DFT results

Crystal	System	Functional	Remark	Result
wurtzite-structure (B4) CoO(0001) with 5.7 bridging OH per nm², standing in for the native oxide of cobalt	MoO2Cl2 adsorbed on a full inhibitor layer of acetylacetone (enol) (bound by Hacac + OH* → C5H7O2* + H2O; 2.8 per nm²), less one molecule per cell,, 1.40 nm² cell	transition-state theory on r2SCAN+rVV10	not checked against measurements; with estimated vibrations	Arrhenius activation energy of molecular desorption (400 °C) 3.14 eV; log10 of the prefactor of molecular desorption in s⁻¹ (400 °C) 17.7; log10 of the rate constant of molecular desorption in s⁻¹ (250 °C) -12.6; log10 of the rate constant of molecular desorption in s⁻¹ (400 °C) -5.8; log10 of the rate constant of molecular desorption in s⁻¹ (550 °C) -1.5
clean (110) facet of W	bis(acetylacetonato)dioxomolybdenum adsorbed on a full inhibitor layer of acetic acid (bound by AcOH → C2H3O2* + ½ H2; 7.4 per nm²), 1.48 nm² cell	transition-state theory on optB88-vdW//r2SCAN+rVV10	not checked against measurements; with estimated vibrations	Arrhenius activation energy of molecular desorption (250 °C) 0.90 eV; log10 of the rate constant of molecular desorption in s⁻¹ (150 °C) 7.8; log10 of the rate constant of molecular desorption in s⁻¹ (250 °C) 9.9; log10 of the rate constant of molecular desorption in s⁻¹ (350 °C) 11.3
amorphous SiO2 bearing 4.1 fluorine atoms per square nanometer	(1-ethyl-1,4-cyclohexadiene)(ethylbenzene)ruthenium adsorbed, 1.45 nm² cell	transition-state theory on ωB97M-V//r2SCAN+rVV10	not checked against measurements; crowded by its periodic images; one patch of a glass that a learned potential made; the slab has a lower form	Arrhenius activation energy of molecular desorption (250 °C) 0.80 eV; log10 of the rate constant of molecular desorption in s⁻¹ (150 °C) 8.6; log10 of the rate constant of molecular desorption in s⁻¹ (250 °C) 10.4; log10 of the rate constant of molecular desorption in s⁻¹ (350 °C) 11.7; log10 of the rate constant of molecular desorption in s⁻¹ (450 °C) 12.5
amorphous WO3 with 4.1 OH per nm² (a model of tungsten's native oxide), carrying the product of Mo(PhEt)2 → Mo(PhEt)* + PhEt	H2 adsorbed, 1.46 nm² cell	transition-state theory on r2SCAN+rVV10	not checked against measurements; one patch of a glass that a learned potential made; the precursor's own reaction is doubtful	Arrhenius activation energy of molecular desorption (250 °C) 0.02 eV; log10 of the prefactor of molecular desorption in s⁻¹ (250 °C) 13.2; log10 of the rate constant of molecular desorption in s⁻¹ (150 °C) 12.9; log10 of the rate constant of molecular desorption in s⁻¹ (250 °C) 13.0; log10 of the rate constant of molecular desorption in s⁻¹ (350 °C) 13.0; log10 of the rate constant of molecular desorption in s⁻¹ (450 °C) 13.0